DFT (r2SCAN) run on low-density amorphous structure of InGaZnO4 at 5.24 grams per cubic centimetre, O atom (neighbours Ga at 1.82 Å (which has 3 O), In at 2.09 Å (5 O), In at 2.14 Å (5 O); 3.21 Å from the defect) at an O vacancy holding one H (charge 0; as H on metal; the missing O was bonded to 1 Ga and 2 Zn; nearest metals Ga at 1.7 Å, Zn at 1.8 Å, Zn at 1.8 Å, In at 3.1 Å and Zn at 3.5 Å) (remark: a learned potential made the glass; it may ionize in a larger cell; this form is never the stable one in HSE06) finished: s-like net spin within the atom's PAW radius = 0.004 electrons, spin-up minus spin-down p occupancy of the atom's PAW sphere = 0.036 electrons